Simulation summary

Compound, Symmetry, System, Method, Remark, Result
the reaction CH3N(CH3)CH2CHNCH* → N(CH3)2* + CH2CHNCH* on Al-terminated NiAl(100), -, -, r2SCAN+rVV10//rev-vdW-DF2, not checked against measurements, reaction energy (each species adsorbed separately) -0.69 eV
Si2CN4, Aea2, "interstitial Pd, with the pure elements as reservoirs", HSE06, a lower state may be missing; a hybrid suits this metal reservoir poorly; not checked against measurements, formation energy with Fermi level at valence band top (charge -2) 10.76 eV
pre-reaction complex of the gas-phase protolysis RhCl(CO)₂ + PH₃ → Rh(PH₂)(CO)₂ + HCl, -, singlet, ωB97X-D3(BJ), -, H-Cl distance (bond that the reaction forms) 3.17 Å; H-Cl Mayer bond order (bond that the reaction forms) 0.00
alpha-quartz SiO₂, -, "aluminum-fluorine pair (Al_{Si}–Fᵢ), net spin 0 μB at charge 0 and 1 μB at charge -1", HISS, the same atoms are lower as another defect, mass-weighted displacement ΔQ between the charge states (0/-1) 10.13 amu^½ Å; largest displacement of an atom between the charge states (0/-1) 1.88 Å